First-principles data

Crystal & System & Functional & Remark & Impurity segregation energy at its preferred segregation site, relative to its preferred site in bulk ruthenium (negative if bound) [eV] \\
\hline
Zn-decorated (10-11)[1-210] symmetric tilt grain boundary in hcp Ru & 1.52 at/nm² of solute & RPBE & the same calculation in r2SCAN missed its lab check & -0.47 \\